Compound; Symmetry; Case; Functional; Remark; Result
low-density amorphous InGaZnO4 (5.53 g/cm³); -; "Zn atom (neighbours O at 1.93, 1.95 and 1.95 Å; nearest metal Ga at 2.70 Å; 2.26 Å from the defect) at an O vacancy (charge +1; the missing O was bonded to 2 Ga and 3 Zn; nearest metals Ga at 1.6 Å, Zn at 2.3 Å, Zn at 2.4 Å, Ga at 2.4 Å and Zn at 2.4 Å)"; LAK on r2SCAN geometries; "not checked against measurements; a learned potential made the glass; the isotropic part lacks core polarization; this form is never the stable one in HSE06"; "⁶⁷Zn isotropic hyperfine parameter A_iso -5.5 MHz; principal value of A(⁶⁷Zn) with the smallest magnitude 0.5 MHz; ⁶⁷Zn hyperfine tensor eigenvalue of second-largest magnitude -6.5 MHz; largest-magnitude ⁶⁷Zn A-tensor principal component -10.5 MHz"
(100) silicon substrate, originally bare with buckled dimers in a p(2×2) pattern, that has taken up 3.4 × 10¹⁴ F atoms cm⁻²; -; recoil ejection of SiF from the surface, SiF group with 3 Si–Si bonds to the solid and its Si at 1.52 Å below the outermost atom, launched as a whole with 8.549 eV along the outward normal, 1.18 nm² surface cell, T = 0 K, single trajectory; r2SCAN molecular dynamics; -; "normal kinetic energy of SiF at 108.12 fs 0.79 eV; normal kinetic energy of SiF at 137.54 fs 0.54 eV; normal kinetic energy of SiF at 176.77 fs 0.38 eV"
the Σ19 (331)[1-10] symmetric tilt grain boundary in rock-salt ZrN; -; -; GGA-PBEsol; not checked against measurements; work of separation per unit area 3.43 J/m^2
gaseous FCO; -; name: fluoroformyl radical; B2GP-PLYP-D3(BJ)//ωB97X-D3(BJ); -; adiabatic ionisation potential (AIP) 9.34 eV
the reaction Ti(NH)Cl2* → Ti(NH)Cl* + Cl* on N/Ti-terminated TiN(100); -; -; r2SCAN+rVV10//rev-vdW-DF2; the same calculation in rev-vdW-DF2 missed its lab check; barrier height from the adsorbed reactant to the transition state 1.11 eV
oxygen vacancy (V_O) in amorphous gallium zinc oxide with Ga:Zn = 1:2; -; sample #4, 156 atoms; HSE06 (relaxed in HSE06) + transition-state theory with r2SCAN prefactors; "a learned potential made the glass; not checked against measurements"; "Arrhenius activation energy of the defect diffusivity (q = +2, 100–400 °C) 1.97 eV; log10 of the pre-exponential factor of the diffusion coefficient in cm²/s, q = +2, from 100 to 400 °C 0.5"
C2H4 on Ni(111); -; -; rev-vdW-DF2; -; "change in zero-point vibrational energy (ZPVE) upon adsorption 0 eV; adsorbate net charge from Bader charge analysis -0.22 e; adsorption-induced work function change at a coverage of one adsorbate per 0.85 nm² -0.62 eV; ω_max of the adsorbate (harmonic) 3085 1/cm"
gas-phase dissociative electron attachment e⁻ + SiF3(NEtMe) → SiF3 + NEtMe⁻; -; -; CCSD(T)//ωB97X-D3(BJ); not checked against measurements; thermodynamic threshold energy at 0 K 3.96 eV
amorphous indium gallium zinc oxide with an atomic ratio of In:Ga:Zn = 10:1:1; -; "Zn atom (bonded to 4 O; 3.92 Å from the defect) at interstitial H (charge -1; as H on metal; nearest metals In at 1.8 Å, In at 2.1 Å, Ga at 2.9 Å, In at 3.6 Å and In at 3.7 Å)"; LAK on r2SCAN geometries; "such values missed their lab check; a learned potential made the glass; usually not the lowest form at this charge"; zinc-67 quadrupolar coupling C_Q -18.6 MHz
orthorhombic NiSi (nickel monosilicide); No. 62; Ni self-interstitial (Ni_i), most stable open-site configuration found, dumbbells excluded; r2SCAN + dilute-defect thermodynamics; not checked against measurements; "E_f^eff (300 °C, stoichiometric) 1.34 eV; effective defect formation energy E_f,eff from the local Arrhenius slope of concentration at 300 °C, off-stoichiometric with 0.2 at.% excess Ni 0.46 eV; effective defect formation energy E_f,eff from the local Arrhenius slope of concentration at 300 °C, off-stoichiometric with 0.2 at.% excess Si 2.58 eV"
the gas-phase ion-pair formation e⁻ + SbCl2(NMe2) → SbCl2⁻ + NMe2⁺ + e⁻; -; -; r2SCAN-D4//ωB97X-D3(BJ); "not checked against measurements; a ground state's spin is unsure; the ion is taken intact, though it has a lower isomer"; thermodynamic threshold energy at 0 K 9.05 eV
gas-phase reaction Ge(acac)2 + H2O → Ge(OH)(acac) + Hacac; -; acac: acetylacetonato; ωB97M-V; "not checked against measurements; the barrier from the reactants' complex may be much higher"; "one-step activation enthalpy at 298 K relative to the separated reactants 33.8 kJ mol⁻¹; one-step free-energy barrier at T = 298 K and p = 1 bar, measured from the isolated reactants 77 kJ mol⁻¹; one-step free-energy barrier at T = 500 K and p = 1 bar, measured from the isolated reactants 107 kJ mol⁻¹; one-step free-energy barrier at T = 700 K and p = 1 bar, measured from the isolated reactants 137 kJ mol⁻¹; activation entropy at 298 K and 1 bar for a single step, relative to separated reactants -144 J/(mol K)"
gaseous Si(OMe)(OEt); -; name: ethoxo(methoxo)silicon; ωB97M-V//ωB97X-D3(BJ); -; energy change of the cation on relaxation from the neutral geometry -0.68 eV
gas-phase electron-impact dissociative ionization e + MoS3 → MoS2⁺ + S + 2e; -; -; r2SCAN-D4//ωB97X-D3(BJ); "not checked against measurements; the double hybrid and the other functionals disagree"; thermodynamic threshold energy at 0 K 12.49 eV
interstitial O near the a-HfO2/a-In3GaZn2O8 interface; -; 1.8 Å into the amorphous In3GaZn2O8 from interface 1, bonded to 1 Hf + 1 O at charge +2, bonded to 1 Hf + 2 Zn at charge -2; HSE; "one site in one model; a metastable level; the glass itself may hold the carrier; its depth differs with its charge; this method missed its lab check; includes rebonding"; ΔQ (0/-1) 12.6 amu^½ Å
S-decorated O vacancy near the interface of amorphous SiO2 on amorphous InGaZnO4 (interface model 2); -; 1.3 Å deep in a-InGaZnO4, measured from interface 2; HSE; "one site in one model; a metastable level; includes a wider rearrangement of the stack; its depth differs with its charge; this method missed its lab check"; +3/+2 CTL referenced to the VBM of amorphous InGaZnO4 1.14 eV
formation of 2 H* from surface-bound H2 on the (0001) facet of Ru with CO already adsorbed at an areal density of 9.8 nm⁻²; -; simulation cell of 1.02 nm² in the surface plane; optB88-vdW//rev-vdW-DF2; not checked against measurements; ΔE of reaction with adsorbates at infinite separation -0.60 eV
gas-phase electron-impact dissociative ionization Sb(SiH3)3 + e⁻ → SiH3⁺ + Sb(SiH3)2 + 2e⁻; -; -; B2GP-PLYP-D3(BJ)//ωB97X-D3(BJ); not checked against measurements; thermodynamic threshold energy at 0 K 10.57 eV
gas-phase dissociative ionization e⁻ + GeH3(NHMe) → GeH2(NHMe)⁺ + H + 2 e⁻; -; -; B2GP-PLYP-D3(BJ)//ωB97X-D3(BJ); not checked against measurements; thermodynamic threshold energy at 0 K 9.86 eV
surface reaction CH3N(CH)CH3_ads → CH3N(CH)CH2_ads + H_ads on single-crystal Cu(111); -; -; harmonic transition-state theory on optB88-vdW//rev-vdW-DF2; the same calculation in rev-vdW-DF2 missed its lab check on barriers; "log10 of the forward rate coefficient in s⁻¹ at 200 °C 2.1; log10 of the forward rate coefficient in s⁻¹ at 300 °C 3.8; log10 of the forward rate coefficient in s⁻¹ at 400 °C 5.0; log10 kb (s⁻¹ per site, unit coverages) at 300 °C 8.3"
gas-phase reaction AlCpCl2 → AlCl2 + Cp; -; -; a collision-limit estimate on PBE0-D3(BJ) with Lindemann falloff; not checked against measurements; log10 of the upper limit to the rate constant in s⁻¹ at 300 °C in 100 Pa of N2 -10.9
gas-phase dissociative electron attachment e⁻ + IrMeCl3 → IrMeCl2⁻ + Cl; -; -; B2GP-PLYP-D3(BJ)//ωB97X-D3(BJ); not checked against measurements; thermodynamic threshold energy at 0 K -0.33 eV
Ba-doped SrTiO3 perovskite (3 Ba replacing Sr per 4 f.u.); -; lowest arrangement found, (001) film clamped to the lattice of SrRuO3, space group P4mm, pseudocubic axes a ≤ b, single domain at 0 K and fixed strain; LDA; "the same calculation in r2SCAN+rVV10 missed its lab check; for one orientation of the dopants; the cell is polar, so this may be a frozen ferroelectric's response; omits the quantum motion that keeps real SrTiO3 non-polar"; "out-of-plane εr between E = −1 and +1 MV/cm 37.3; induced polarization along the film normal at E = 1 MV/cm (stiffer bias polarity) 2.98 μC/cm²; out-of-plane energy storage density at 1 MV/cm (stiffer polarity) 1.45 J/cm³"
α-cristobalite SiO2(101) with 4.9 single silanols per nm²; -; "C atom (in C2H5Zn; bonded to 3 H and C) of the adsorbed product of the step O-SiMe3* + ZnEt2 → O-ZnEt* + SiMe3Et (earlier: SiMe3(NMe2) binds at O-H and loses NMe2 as HNMe2), coverage 0.61 per nm²"; r2SCAN ΔSCF on r2SCAN+rVV10 geometries; "its lab check passed, but had no case like this; the product may have lower forms"; C 1s binding energy (referenced to the vacuum level of the adsorbate-free surface, calibrated to one measured line) 290.13 eV